Simulation summary

## Sc4Bi3Se in #65
r²SCAN+rVV10 results
interband ε_2 averaged over 800–2500 nm: 11

## ordered Nb5Sn1.5Ge1.5 in #42
DFT-r2SCAN results
interband ε_2 averaged over 800–2500 nm: 42

## Y2Ga2GeSi in Amm2
DFT-r2SCAN results
interband ε_2 averaged over 800–2500 nm: 34

## TaWB2 in Pmc21
DFT-r2SCAN results
interband ε_2 averaged over 800–2500 nm: 44

## La2Ir5P3 in #72
DFT-r2SCAN results
interband ε_2 averaged over 800–2500 nm: 35

## Mg2NbRh4In in P4/mmm
DFT-r2SCAN results
interband ε_2 averaged over 800–2500 nm: 28

## Mg4ZrAu5 in #123
DFT-r2SCAN results
interband ε_2 averaged over 800–2500 nm: 44

## FeZn2Al in #139
DFT-r2SCAN results
interband ε_2 averaged over 800–2500 nm: 28

## YSb2 in #62
r²SCAN+rVV10 results
interband ε_2 averaged over 800–2500 nm: 22

## Hf3Au4 in #139
DFT-r2SCAN results
interband ε_2 averaged over 800–2500 nm: 17

## Y4AuTe3 in #65
r²SCAN+rVV10 results
interband ε_2 averaged over 800–2500 nm: 18

## ScRhSn in #194
DFT-r2SCAN results
interband ε_2 averaged over 800–2500 nm: 15

## SrYNi2Si4 in Amm2
DFT-r2SCAN results
interband ε_2 averaged over 800–2500 nm: 22

## Sc2Fe3Co in #166
DFT-r2SCAN results
interband ε_2 averaged over 800–2500 nm: 40

## Sc8Ni2Ir in #12
DFT-r2SCAN results
interband ε_2 averaged over 800–2500 nm: 29

## SrRh2Si2 in #139
DFT-r2SCAN results
interband ε_2 averaged over 800–2500 nm: 21

## La4SnAs2Se in #10
r²SCAN+rVV10 results
interband ε_2 averaged over 800–2500 nm: 15

## WPt9Zn2 in #123
DFT-r2SCAN results
interband ε_2 averaged over 800–2500 nm: 50

## Pd7SnGe2 in #139
DFT-r2SCAN results
interband ε_2 averaged over 800–2500 nm: 31

## Ti4RhIr3 in #139
DFT-r2SCAN results
interband ε_2 averaged over 800–2500 nm: 17

## Au3Sb in #62
DFT-r2SCAN results
interband ε_2 averaged over 800–2500 nm: 69

## BaW2P2 in #139
DFT-r2SCAN results
interband ε_2 averaged over 800–2500 nm: 11

## BaMg2AgAu4 in #166
DFT-r2SCAN results
interband ε_2 averaged over 800–2500 nm: 37

## Zr3Tc2Cu in #123
DFT-r2SCAN results
interband ε_2 averaged over 800–2500 nm: 23

## Ta4SnB3 in #194
DFT-r2SCAN results
interband ε_2 averaged over 800–2500 nm: 32

## Ba3Pd2Au4 in #12
DFT-r2SCAN results
interband ε_2 averaged over 800–2500 nm: 11

## Pd3Au4Zn2 in #71
DFT-r2SCAN results
interband ε_2 averaged over 800–2500 nm: 23

## Fe2Co3Al in #65
DFT-r2SCAN results
interband ε_2 averaged over 800–2500 nm: 17

## PuZnPN in R-3m
DFT-r2SCAN results
interband ε_2 averaged over 800–2500 nm: 15

## Ba2Sr2Pt3 in #12
DFT-r2SCAN results
interband ε_2 averaged over 800–2500 nm: 21

## Pd5PtBi2 in #55
DFT-r2SCAN results
interband ε_2 averaged over 800–2500 nm: 21

## Y2MnZnC in P4/mmm
DFT-r2SCAN results
interband ε_2 averaged over 800–2500 nm: 18